DFT results

formula & case & theory & remark & energy relative to the wurtzite phase [meV per formula unit] \\
\hline
Lu-substituted Al$_{0.83}$Sc$_{0.17}$N in the rocksalt structure (Lu cation-site fraction 8.33%) & zero external stress, random alloy modelled by one Al$_{36}$Sc$_{8}$Lu$_{4}$N$_{48}$ SQS & r2SCAN & the same calculation in r2SCAN+rVV10 missed its lab check & 250.0 \\
layered hexagonal (held flat) AlN with Sc on 25% of the cation sites, with the dopants filling whole columns along c & stress-free, Al36Sc12N48 cell & r2SCAN+rVV10 & not checked against measurements & 137.1 \\
cubic zinc-blende GaN with 41.7% of the cations substituted by In & zero external stress, random alloy modelled by one Ga$_{28}$In$_{20}$N$_{48}$ SQS & LDA & not checked against measurements & 3.9 \\
planar-constrained hexagonal h-AlN with 33.3% of the cations replaced by Yb & zero external stress, random alloy modelled by one Al$_{32}$Yb$_{16}$N$_{48}$ SQS & HSE06 on r2SCAN+rVV10 geometries & not checked against measurements & 181.7 \\
rs-GaN doped with 8.33 cation% Mg and 8.33 anion% O & zero external stress, random alloy modelled by one Ga$_{44}$Mg$_{4}$N$_{44}$O$_{4}$ SQS & LDA & the same calculation in r2SCAN+rVV10 missed its lab check & 724.2 \\
layered hexagonal phase of GaN containing calcium at 4.17% and silicon at 4.17% of the cation sites, constrained to stay flat & zero external stress, random alloy modelled by one Ga$_{44}$Ca$_{2}$Si$_{2}$N$_{48}$ SQS & LDA & not checked against measurements & 459.5 \\
rock salt Ga0.75Sc0.25N with Gd on 4.17% of the cation sites & stress-free, one quasi-random Ga34Sc12Gd2N48 cell & LDA & the same calculation in r2SCAN+rVV10 missed its lab check & 425.6 \\
ZnO:Ti with compensating cation vacancies, layered hexagonal with the layers fixed flat, cation-site fractions 2.08% Ti and 2.08% vacant & zero external stress, random alloy modelled by one Zn$_{46}$TiO$_{48}$ SQS & PBEsol & not checked against measurements & 102.5 \\
AlN:Hf with compensating cation vacancies, layered hexagonal with the layers fixed flat, cation-site fractions 12.5% Hf and 4.17% vacant & zero external stress, random alloy modelled by one Al$_{40}$Hf$_{6}$N$_{48}$ SQS & PBEsol & not checked against measurements & 104.0 \\
ZB AlN containing 8.33% magnesium and 8.33% titanium (cation basis) & zero external stress, random alloy modelled by one Al$_{40}$Mg$_{4}$Ti$_{4}$N$_{48}$ SQS & r2SCAN+rVV10 & not checked against measurements & 43.5 \\
sphalerite-type Al$_{0.75}$Sc$_{0.25}$N with Si occupying 6.25% of the cation sublattice and compensating vacancies occupying 2.08% of it & zero external stress, random alloy modelled by one Al$_{32}$Sc$_{12}$Si$_{3}$N$_{48}$ SQS & PBEsol & not checked against measurements & 86.4 \\
rs-GaN doped with 8.33 cation% Be and 8.33 anion% O & zero external stress, random alloy modelled by one Ga$_{44}$Be$_{4}$N$_{44}$O$_{4}$ SQS & HSE06 on r2SCAN+rVV10 geometries & the same calculation in r2SCAN+rVV10 missed its lab check & 888.0 \\